HSE06-D3(BJ)//r2SCAN+rVV10 gives the etch step (*Si)Si(OH)3 + HF(g) → *SiH + SiF(OH)3(g) (HF breaking the last Si-Si back bond; once the site has reacted with 2 H2O) on Si(111) capped by a monolayer of H, one on each topmost Si (surface unit cell of 1.15 nm²) (remark: not checked against measurements) an E_ads of the reactant prior to reaction (more negative = stronger binding) of -0.51 eV, an energy of reaction between the separated reactants and the separated products of -1.62 eV, a final-state energy before desorption, relative to the separated reactants of -2.07 eV and a desorption energy of the product molecule of 0.45 eV.
ωB97M-V//r2SCAN+rVV10 predicts that SF4 bound to hydroxylated monoclinic ZrO2(-111), areal density of bridging OH 4.5/nm² (intact molecule, surface coverage 0.75 nm^-2) (remark: not checked against measurements; at best metastable, as a reacted form is lower in r2SCAN+rVV10) has an Ead (negative values indicate attraction to the surface) of -0.91 eV.
r2SCAN meta-GGA gives an interstitial As atom in LiNbO3-type LiTaO3 a minimum As–O interatomic distance in charge state +5 of 1.84 Å, a minimum As–O interatomic distance in charge state -1 of 2.00 Å and a minimum As–Li interatomic distance in charge state -3 of 2.28 Å.
B2GP-PLYP-D3(BJ)//ωB97X-D3(BJ) predicts that the gas-phase dissociative ionization e⁻ + SiMe(NCO) → SiMe⁺ + NCO + 2 e⁻ (remark: not checked against measurements) has a thermodynamic threshold (T = 0 K) of 11.86 eV.
LAK ΔSCF on r2SCAN geometries predicts that an In atom (with a share of the trapped electrons; neighbours O at 2.19, 2.45 and 2.45 Å; nearest metal Ga at 2.81 Å; 2.55 Å from the defect) at an O vacancy holding one H (charge -1; as H on metal; the missing O was bonded to 1 Ga and 2 Zn; nearest metals Ga at 1.8 Å, Zn at 2.1 Å, In at 2.5 Å, Zn at 3.0 Å and Zn at 3.4 Å) in glassy InGaZnO4 (remark: not checked against measurements; a learned potential made the glass; metals trap two of the electrons, and in HSE06 such forms are almost never as stable as charge +1; includes a lasting rearrangement of the glass; without the cell's charged background, about 0.2 eV higher per unit of positive charge) has an In 3d XPS binding energy shift vs. the mean over In atoms in the defect-free film of 0.44 eV.
HISS predicts that a defect pair of F substituting for O and a missing O atom in baddeleyite-type HfO2 (O sites: CN = 4 to Hf, d_avg = 2.20 Å, and CN = 3 to Hf, d_avg = 2.08 Å, M = 1 μB (q = +2), 0 μB (q = +1), metastable at q = +2) (remark: the pair isn't bound at some charges; the host also self-traps holes; such barriers missed their lab check, and real ones can be far lower) has a ΔEb for hole capture, q = +1 (classical, from potential energy curves along the configuration coordinate) of 2.30 eV and a non-radiative hole-capture barrier by Marcus theory, starting from charge state +1 of 2.09 eV.
PBE0-D3(BJ)//ωB97X-D3(BJ) gives the process NI3(g) + e⁻ → NI2(g) + I⁺(g) + 2e⁻ (remark: not checked against measurements) a thermodynamic threshold (T = 0 K) of 11.24 eV.
LAK on r2SCAN geometries predicts that an O atom (bonded to 1 In and 3 Zn; 2.98 Å from the defect) at an O vacancy holding two H (charge +2; as one H on metal and a hydroxyl; the missing O was bonded to 3 In and 1 Zn; nearest metals Zn at 1.9 Å, In at 2.2 Å, In at 2.2 Å, In at 2.7 Å and Zn at 3.3 Å) in amorphous oxide of In and Zn in the atomic ratio 1:1 (remark: such values missed their lab check; a learned potential made the glass; the structure isn't a minimum in HSE06) has a ¹⁷O QCC (C_Q) of -1.37 MHz.
PBE0-D3(BJ)//ωB97X-D3(BJ) predicts that the gas-phase ion-pair formation e⁻ + In(vinyl) → In⁺ + C2H3⁻ + e⁻ (remark: not checked against measurements) has a thermodynamic threshold (T = 0 K) of 7.79 eV.
PBEsol on rescaled r2SCAN geometries predicts that cleavage along the (211) plane of Al (No. 225) (fracture between adjacent planes of atoms initially 0.81 Å apart) (remark: not checked against measurements) has a relaxed cleavage energy (sum over both faces, 1×1 cell) of 2.24 J/m2, a rigid W_sep (both faces together, unrelaxed) of 2.29 J/m2 and a σ_max of the rigid traction–separation curve (estimated at the r²SCAN peak position) of 12.5 GPa.
GGA-PBEsol gives Ba/Ta co-substituted anatase TiO2 with 1 Ba and 2 Ta on the Ti sublattice per 8 f.u. (energetically most favorable arrangement found, stress-free cell (P2), referred to ideal anatase axes with a ≤ b, mechanically clamped single-domain response at 0 K) (remark: the same calculation in r2SCAN+rVV10 missed its lab check) a static relative permittivity εr (lowest principal value) of 20.5, a median eigenvalue of the static permittivity tensor εs of 33.0 and a largest principal static dielectric constant of 47.1.
HSE06 hybrid DFT gives a regular O atom near the interface of amorphous SiO2 on amorphous InGaZnO4 (5.6 Å into the amorphous SiO2 from interface 1, total charge +1, reaction: O-H → H on another O, sought towards the channel's middle) (remark: one path at one site in one model; the products have a lower arrangement; not checked against measurements) an Ea,rev of 0.62 eV and an energy of the final state relative to the initial state of -0.24 eV.
HSE06 hybrid DFT predicts that O_i in a-In-Ga-O (In:Ga = 1:5) (site that forms a peroxide in charge state 0, with O–Ga bond lengths of 1.91 and 2.07 Å for one O and 1.98 and 2.29 Å for the other, EF at the CBM, referenced to ½O2) (remark: a learned potential made the glass; not checked against measurements, and a related check on crystals missed; one site in one model) has a formation energy in charge state 0 of 1.23 eV and a formation energy in charge state -2 of -1.03 eV.
HSE06 (partly with r2SCAN force constants) + T-matrix predicts that B substituting for Zn in Se1 Zn1 (q = +1) (remark: not checked against measurements; the defect's scattering is probably a little low; a weak resonance can come from the cell's size) has a resonant frequency of phonon–defect scattering of 3.1 THz.
r2SCAN+rVV10 predicts that wurtzite AlN co-doped with Zn (12.5% of cation sites) and Si (12.5% of cation sites) (cell relaxed to zero stress, single Al36Zn6Si6N48 SQS, lowest-energy polarization inversion path found with no imposed uniformity, 48 f.u.) (remark: not checked against measurements) has an activation barrier for ferroelectric switching of 84.3 meV per formula unit.
HSE06 on r2SCAN geometries gives a Ga atom (bonded to 5 O; 2.89 Å from the defect) at an O vacancy holding two H (charge +2; as one H on metal and a hydroxyl; the missing O was bonded to 3 Ga; nearest metals Ga at 1.8 Å, Ga at 1.8 Å, Ga at 2.6 Å, Ga at 3.1 Å and Ga at 3.5 Å) in amorphous Ga2O3 (remark: such values missed their lab check; a learned potential made the glass) a ⁷¹Ga NMR quadrupolar coupling parameter C_Q of 18.1 MHz.
r2SCAN-D4//ωB97X-D3(BJ) gives gaseous IrFCl2⁺ (doublet, cation of: dichlorofluoroiridium) (remark: a ground state's spin is unsure) a quartet-state electronic energy with respect to the doublet state of -0.03 eV.
r2SCAN+rVV10 gives the reaction H* + H* → H2(g) (recombinative desorption) at neighbouring atoms of two dimers in one row (Si-H and Si-H) on otherwise clean silicon(001)-2×1 with one gallium atom in the nearest like top site not bonded to the site (surface cell area 2.36 nm²) (remark: a bare dimer is flat rather than buckled in some state) a zero-point correction to the activation barrier of -0.10 eV and a ZPE correction to the reaction energy, with separated products as the final state of -0.17 eV.
r2SCAN + T-matrix and Boltzmann transport predicts that vanadium substituting for C in 4H-SiC (4H structure, vanadium relaxes away from the quasi-cubic carbon site to resemble an interstitial next to a vacancy, net charge +3, 1 × 10^20 defects/cm^3, ignoring scattering by free carriers, mean over all directions) (remark: this method missed its lab check on dopants that give free carriers; the defect's scattering is probably a little low) has a κ_lat at 300 K with boundary scattering (L = 20 nm) of 20.4 W/mK, a κ_lat at 300 K with boundary scattering (L = 100 nm) of 37.1 W/mK and a κ_lat at 300 K with boundary scattering (L = 1000 nm) of 62.3 W/mK.
ωB97M-V//ωB97X-D3(BJ) gives the gas-phase dissociative ionization e⁻ + SiH(NMe2)3 → SiH(NMe2)2 + NMe2⁺ + 2 e⁻ (remark: not checked against measurements; a ground state's spin is unsure; the ion is taken intact, though it has a lower isomer) a thermodynamic threshold (T = 0 K) of 13.02 eV.
ωB97M-V//PBE0-D3(BJ) gives the gas-phase reaction CH3NHCCH → CHCNH + CH3 a heat of reaction, ΔH, at 298 K of 281.0 kJ mol⁻¹.
r2SCAN meta-GGA gives Si (Fd-3m) with Te on 3.12% of the Si sites (1.5×10²¹ cm⁻³) (periodic array of neutral dopants, at the undoped r2SCAN lattice, no spin-orbit coupling) (remark: not checked against measurements) an EV(doped) − EV(undoped) with the host cores aligned of -0.181 eV, a VBM spectral weight of 95 %, a Te contribution to the valence band maximum of 5.7 %, a doping-induced conduction band edge shift (aligned at the host cores) of -0.311 eV, a spectral weight retained by the conduction band edge of 75 % and a Te share of the CB edge of 13 %.
ωB97M-V/SMD//B3LYP-D4 gives the aqueous reaction SiF3-NHSi(OH)3 + HF2⁻ (Si–N scission, SiN_x cluster model) (associative attack at 1 molar etchant, with 3 more water molecules included explicitly) (remark: this method missed its lab check) an electronic energy of the pre-reaction complex with respect to the separated reactants of -60.4 kJ mol⁻¹, a ΔE_elec of the first intermediate (adduct) vs. separated reactants of -105.7 kJ mol⁻¹, a relative electronic energy of TS2 (H transfer, separated reactants as zero) of -75.9 kJ mol⁻¹, an Eel(INT2, adduct) − Eel(separated reactants) of -102.1 kJ mol⁻¹, an electronic energy change from the separated reactants to the third transition state, in which a new Si–O bond is formed of -94.2 kJ mol⁻¹ and an IM3 adduct electronic energy (vs. free reactants) of -151.1 kJ mol⁻¹.
ωB97M-V//ωB97X-D3(BJ) predicts that gaseous NiF(OH) (name: fluoro(hydroxo)nickel) has a spin multiplicity of the lowest electronic state of 3.